DFT results

dielectric-dependent PBE0 gives amorphous Al0.8La0.2O1.5 on GaN (remark: a learned potential made the glass) a calculated insulator gap of 6.72 eV.
dielectric-dependent PBE0 predicts that 4H-SiC with an amorphous Hf0.6B0.4O1.8 overlayer (remark: a learned potential made the glass) has a calculated insulator gap of 7.01 eV.
dielectric-dependent PBE0 predicts that amorphous Ba2P2O7 on GaN (remark: a learned potential made the glass) has a calculated insulator gap of 7.82 eV.
dielectric-dependent PBE0 predicts that 4H-SiC with an amorphous Y0.8P0.2O1.7 overlayer (remark: a learned potential made the glass) has a calculated insulator gap of 6.32 eV.
dielectric-dependent PBE0 gives GaN with an amorphous P0.8Ga0.2O2.3 overlayer (remark: a learned potential made the glass) a calculated insulator gap of 8.80 eV.
dielectric-dependent PBE0 predicts that GaN with an amorphous Hf0.9Be0.1O1.9 overlayer (remark: a learned potential made the glass) has a calculated insulator gap of 6.09 eV.
dielectric-dependent PBE0 gives GaN with an amorphous Si0.7Sc0.3O1.85 overlayer (remark: a learned potential made the glass) a calculated insulator gap of 8.25 eV.
dielectric-dependent PBE0 predicts that amorphous Al0.6Hf0.4O1.46N0.16 on 4H-SiC (remark: a learned potential made the glass) has a calculated insulator gap of 6.11 eV.
dielectric-dependent PBE0 gives amorphous La0.6Sc0.4O1.5 on 4H-SiC (remark: a learned potential made the glass) a calculated insulator gap of 5.38 eV.
dielectric-dependent PBE0 gives 4H-SiC with an amorphous TiO2 overlayer (remark: a learned potential made the glass) a calculated insulator gap of 4.66 eV.
dielectric-dependent PBE0 predicts that GaN with an amorphous AlPO4 overlayer (remark: a learned potential made the glass) has a calculated insulator gap of 9.06 eV.
dielectric-dependent PBE0 gives amorphous B0.7Ge0.3O1.65 on 4H-SiC (remark: a learned potential made the glass) a calculated insulator gap of 8.88 eV.